First-principles data

PBEsol gives monoclinic Cl2 Hg1 O2 Pb1 Sn1 in Cm a heat of formation of -1.02 eV atom⁻¹.

SevenNet-l3i5 (machine-learned potential) predicts that triclinic Ag1 Au1 Na2 Pb2 Se4 in P-1 has a heat of formation of -0.57 eV atom⁻¹.

MACE-MPA-0+D3(BJ) (machine-learned potential) gives monoclinic Ge1 S1 Se3 Sn1 in P2_1/m a heat of formation of -0.34 eV atom⁻¹.

r²SCAN+SOC predicts that orthorhombic Mo8 Nb1 W3 in Cmmm has a heat of formation of -0.03 eV atom⁻¹.

SCAN predicts that LaBiFe2O6 in R32 (remark: doubtful: it includes the strain energy of another functional's geometry) has a heat of formation of -2.08 eV atom⁻¹.

PET-MAD-S 1.6 (machine-learned potential) predicts that Ga5Al2N5AsP in Cm has a heat of formation of -0.60 eV atom⁻¹.

r²SCAN+D3(BJ)-ATM+SOC gives a two-dimensional crystal of monoclinic Br2 Cl1 Y1 in C2/m (1 layer) (remark: doubtful: it includes the strain energy of another functional's geometry) a heat of formation of -2.42 eV atom⁻¹.

PET-OMAD-S (machine-learned potential) gives Ca5Au4Ge in P4/mmm a heat of formation of -0.71 eV atom⁻¹.

PET-MAD-S 1.6 (machine-learned potential) predicts that a two-dimensional crystal of rhombohedral P1 Sc2 Te2 in R-3m (1 layer) (remark: doubtful: it includes the strain energy of another functional's geometry) has a heat of formation of -1.29 eV atom⁻¹.

PET-MAD-S 1.6 (machine-learned potential) gives tetragonal Cu1 F3 Fr1 in I4/mcm a heat of formation of -2.34 eV atom⁻¹.

PET-OMat-S+D3(BJ) (machine-learned potential) gives a two-dimensional crystal of monoclinic Sb1 Sc1 Se2 Te1 in Cm (1 layer) a heat of formation of -0.80 eV atom⁻¹.

PBEsol gives tetragonal Au4 Ca1 P2 in P4_2/mnm a heat of formation of -0.34 eV atom⁻¹.